Calculated properties

A substitutional magnesium atom in c-silicon (charge 0, C3v but nearly Td symmetry, atom: the defect's Mg, with 4 Si as neighbours) was studied in r2SCAN, where its largest wavenumber from the one-atom partial Hessian (rest of the lattice frozen) equals 304 1/cm, its single-atom vibrational frequency along the axis of intermediate stiffness with all other atoms frozen equals 240 1/cm, its Einstein wavenumber along the softest principal axis (all other atoms fixed) equals 239 1/cm and its highest single-atom vibrational wavenumber in a 64-site cell with one k-point and all other atoms frozen equals 302 1/cm. Within r2SCAN, the sodium–carbon complex (Na$_\text{i}$–C$_\text{Si}$) in α-quartz silica (No. 154) (charge 0, C1 symmetry, atom: the defect's C, with 3 O as neighbours) is found to have a largest wavenumber from the one-atom partial Hessian (rest of the lattice frozen) of 1074 1/cm, a single-atom vibrational frequency along the axis of intermediate stiffness with all other atoms frozen of 936 1/cm and an Einstein wavenumber along the softest principal axis (all other atoms fixed) of 730 1/cm. Within r2SCAN, the hydrogen–oxygen complex (H$_\text{i}$–O$_\text{C}$) in 4H-silicon carbide (4H polytype, charge -1, C1 symmetry, atom: the defect's H, with 2 Si as neighbours) is found to have a largest wavenumber from the one-atom partial Hessian (rest of the lattice frozen) of 1874 1/cm, a single-atom vibrational frequency along the axis of intermediate stiffness with all other atoms frozen of 1334 1/cm and an Einstein wavenumber along the softest principal axis (all other atoms fixed) of 1179 1/cm.